DFT results

Ga$_3$V(NO$_2$)$_4$(NO$_3$)$_{16}$ in C2
functional: r²SCAN+rVV10
average volume per atom: 12 Å³/atom

Sr$_3$Sn$_4$Bi in I4/mcm
functional: r²SCAN+rVV10
shear modulus of elasticity: 15 GPa
Young modulus: 39 GPa

Ca7Zn24SnO32 in P1
functional: B3LYP
crystal density: 4.75 g/cm³
formation energy with respect to competing phases: 92 meV atom⁻¹

InAlP$_2$ in P-4m2, hydrogen interstitial (H$_\text{i}$)
functional: r²SCAN, against HSE06's band edges
position of the defect's donor level below E$_{CBM}$: 1.01 eV
depth ΔE of the deepest defect level from the closer of E$_c$ and E$_v$: 1.01 eV
energy of the defect's acceptor level (E$_{VBM}$ = 0): 1.26 eV
ΔE$_{form}$(H_i, q = +1) at the VBM: 0.82 eV

Sr$_{23}$PbHf$_4$O$_{32}$ in Cmmm
functional: r²SCAN
shear modulus of elasticity: 58 GPa
Young modulus: 145 GPa

Mg$_{18}$Hg$_{17}$SnS$_{36}$ in C2
functional: r²SCANh
magnetic moment per atom: 0.0 μB/atom

NbHfO4 in I4_1md, Zn interstitial
functional: r²SCAN
remark: with one Nb atom pushed out of its site, with the framework broken
interstitial zinc binding energy: -2.48 eV

half-Heusler MgAuSn in F-43m, (110) surface
functional: r²SCAN
work function: 4.4 eV

Si2BAs in I-42d, (213) surface
functional: r²SCAN
remark: may be polar
E$_{surf}$: 1.6 J m⁻²

Ti4SnC3 in P63/mmc
functional: r²SCAN
crystal density: 5.76 g/cm³
formation energy with respect to competing phases: 1 meV atom⁻¹
E$_{coh}$ per atom: 6.51 eV/atom
electronic density of states at the Fermi level N(E$_F$): 0.33 per eV per atom

La2GaTe in Cmcm
functional: r²SCAN
ΔH$_f$: -1.3 eV/atom

BaCuScTe$_3$ in Cmcm, treated as non-magnetic
functional: r²SCAN
bulk modulus B: 41 GPa

Zr$_2$Be$_{17}$(0001) surface in R-3m
functional: r²SCAN+rVV10
E$_{surf}$: 2.8 J m⁻²

PdTe5 in P2/m
functional: r²SCAN+rVV10
magnetic moment per atom: 0.0 μB/atom

Pd$_3$Pt$_2$Sb(131) surface in Cmmm
functional: r²SCAN
adsorption energy E$_{ads}$ of H at the r2SCAN level: -0.65 eV
CO adsorption energy (r2SCAN): -1.923 eV
E$_{ads}$(H) − E$_{ads}$(CO) (r²SCAN): 1.27 eV

Tl2PbZrSe4 in C2/c
functional: G0W0 with spin-orbit coupling
calculated bandgap: 1.1 eV